rev-vdW-DF2 predicts that the N2H4* → 2 NH2* step on Ru(0001) bearing an adlayer of 2.9 CH2CHCH2/nm² (lateral cell area: 1.02 nm²) (remark: not checked against measurements) has an energy change of the surface reaction, each species adsorbed on its own of -1.97 eV. optB88-vdW//rev-vdW-DF2 predicts that CH3CH2OH* → CH3CH2O* + H* on Ir(111) with 1.9 hfac ligands per nm² preadsorbed (1.61 nm² cell, hfac: hexafluoroacetylacetonate) (remark: not checked against measurements) has an energy change of the surface reaction, each species adsorbed on its own of 0.55 eV. optB88-vdW//rev-vdW-DF2 gives the splitting of Al(CH2CHCH2)(C2H5)2* into Al(CH2CHCH2)(C2H5)* and C2H5* on the NiAl(100) surface with aluminum as the outermost layer (remark: this method puts whole depositions too far uphill) an energy change of the surface reaction, each species adsorbed on its own of -0.66 eV. optB88-vdW//rev-vdW-DF2 gives the reaction H2* + F* → HF* + H* on Mo(321) precovered with 10.8 F per nm² (1.11 nm² cell) (remark: not checked against measurements) an energy change of the surface reaction, each species adsorbed on its own of 0.38 eV. optB88-vdW//rev-vdW-DF2 gives *AlF2 → *AlF + *F on Ni2Al3(10-11) (Al-terminated) (remark: this method puts whole depositions too far uphill) an energy change of the surface reaction, each species adsorbed on its own of -0.23 eV. optB88-vdW//rev-vdW-DF2 gives the bond scission of adsorbed CCHCHC(O)CCHCHC that gives CCHCHCCCHCHC* and O* on platinum (111) (remark: not checked against measurements) an energy change of the surface reaction, each species adsorbed on its own of 0.18 eV. r2SCAN+rVV10 predicts that the reaction Y-O + HCl → Y-Cl + H-O of one molecule with one Y-O bond in amorphous Y2O3 (at one 2.27 Å bond picked for a low product, with the attacked Y bonded to 7 O, and the leaving O to 4 Y at angles of 93°, 123° and 133° to the bond) (remark: this method missed its lab check on reaction energies; a learned potential made the glass; other bonds change too; the search is unsure in glasses with a metal; the molecule falls apart with no barrier; the attacked bond doesn't fully break; includes a lasting rearrangement of the glass; includes a settling of the glass itself) has an E(product) − E(empty glass) − E(free molecule) of -2.29 eV. optB88-vdW//rev-vdW-DF2 gives the surface step Rh(hfac)* + O* → Rh(CF3C(O)CC(CF3)O)* + OH* on Rh(100) (hfac: hexafluoroacetylacetonate) (remark: this method puts whole depositions too far uphill; a bond is so stretched that an adsorbate may be little more than its pieces; a ligand is bound by another atom than usual) an energy change of the surface reaction, each species adsorbed on its own of -0.12 eV. RPBE//rev-vdW-DF2 gives Si2H6* → SiH3SiH2* + H* on Si-terminated C54-TiSi2(111) with preadsorbed C6H6 at 1.7 nm⁻² (lateral cell area: 1.82 nm²) (remark: not checked against measurements; an adsorbed state may be short-lived; it may split as it lands) an energy change of the surface reaction, each species adsorbed on its own of -0.16 eV. RPBE//rev-vdW-DF2 gives CH3CH(a) → CH2CH(a) + H(a) on HfN(100)-Hf/N (remark: not checked against measurements) an energy change of the surface reaction, each species adsorbed on its own of -0.17 eV. RPBE//r2SCAN+rVV10 predicts that the reaction O-H* + O-GaMe2* → (O)2GaMe* + CH4 (later ligand exchange; following O-H* + GaMe3 → O-GaMe2* + CH4; the grafted Ga is bonded to two O of the surface) on hydroxylated HfO2(001) of the monoclinic phase, with 7.6 bridging OH groups per nm² (lateral cell size 1.06 nm²) (remark: not checked against measurements; may be largely strain) has an energy of reaction including desorption of the gaseous product of -0.20 eV, an energy of reaction to the adsorbed products, without desorption of -0.06 eV and a desorption energy E_des of the gaseous product of -0.14 eV. rev-vdW-DF2 gives HCl* dissociation to Cl* and H* on the Al/Ru-terminated RuAl(110) surface (remark: not checked against measurements) an energy change of the surface reaction, each species adsorbed on its own of -1.66 eV.